First-principles data

formula  case  functional  remark  result
β-trisilicon tetranitride  sulfur substitutional on nitrogen, at the N site with 3 Si neighbors (average distance 1.74 Å), spin moment 1 μB in the -2 charge state and 0 μB in the -3 charge state, with the -3 charge state in a metastable structure  HISS  it has rearranged away from the named sites; one charge is never the lowest (negative U)  mass-weighted displacement ΔQ between the charge states (-2/-3) 2.49 amu^½ Å; largest displacement of an atom between the charge states (-2/-3) 0.27 Å
elemental silicon (Si)  hydrogen–sulfur defect pair (Hᵢ–S_Si), net magnetization 0 μB (q = +1), 1 μB (q = 0)  HISS  depends on the cell's size  mass-weighted displacement ΔQ between the charge states (+1/0) 0.52 amu^½ Å; largest displacement of an atom between the charge states (+1/0) 0.03 Å